Simulation summary

formula	system	theory	remark	result
Pd_W substitutional defect in amorphous Ru₄₆W₂₈N₂₆	unweighted average over sites	RPBE on r2SCAN geometries	not checked against measurements; a learned potential made the glass; some hops end in hardly any well; only 2 sites gave a value; sites were chosen for an easy hop of the host's atom	barrier to hop into a neighbouring W vacancy 0.97 eV; activation energy of the vacancy hop relative to W's own (barrier difference less binding) -0.26 eV
In on W's site in amorphous Ru46W28N26	mean over sites	RPBE on r2SCAN geometries	not checked against measurements; a learned potential made the glass; some hops end in hardly any well; only 2 sites gave a value; sites were chosen for an easy hop of the host's atom	barrier to hop into a neighbouring W vacancy 1.68 eV